Simulation summary

Formula, System, Method, Remark, E_seg vs. substitutional solute in bulk Ru (E_seg < 0: segregation favored) [eV]
S solute at the (20-21)[1-210] symmetrical tilt grain boundary in hcp Ru, "substituted for the most compressed Ru atom, one solute atom per 0.72 nm² of grain boundary", r2SCAN, this method missed its lab check, -0.41